Simulation summary

Crystal  Symmetry  Method  Mean atomic volume [Å^3/atom]
TaNbO5  Pm, monoclinic  PBEsol  13.8
Er10CoGa5  Fmm2, orthorhombic  PBE  24.5